First-principles data

Task: estimate the harmonic transition-state theory on rev-vdW-DF2 result for the surface reaction CCHCHCC_ads → CCHCHC_ads + C_ads over Ir(100) (remark: this method missed its lab check on barriers).
Answer: log10 of the forward rate constant in s⁻¹ at 200 °C -0.4, log10 of the forward rate constant in s⁻¹ at 300 °C 2.0, log10 of the forward rate constant in s⁻¹ at 400 °C 3.8 and 300 °C reverse rate constant per site at unit coverages, log10(k/s⁻¹) -2.7

Task: estimate the harmonic transition-state theory on RPBE//rev-vdW-DF2 result for the reaction Mo(Cp)* + H* → Mo* + CpH* on Mo(110) (remark: an adsorbate's ring lies on the surface, and has nearly left its metal; the saddle is only one stage's, and another may be higher; the barrier may be far too high, as the path may not begin at the reactant's lowest pose; DFT didn't follow the whole path).
Answer: log10 of the forward rate constant in site⁻¹ s⁻¹ at 200 °C and unit coverages 2.8, log10 of the forward rate constant in site⁻¹ s⁻¹ at 300 °C and unit coverages 4.5 and log10 of the forward rate constant in site⁻¹ s⁻¹ at 400 °C and unit coverages 5.7